Simulation summary

formula & symmetry & system & theory & lattice constant a [Å] & lattice constant c [Å] & mean distance from the doped site to its 3 nearest neighbours [Å] & change in volume per atom [%] \\
\hline
hexagonal MoTiSe$_4$ & P-6m2 & point defect $\mathrm{S_{Se}}$ (next to 3 Mo), 1 in 16 & PBE+D3(BJ) & 3.346 & 12.47 & 2.416 & -0.681 \\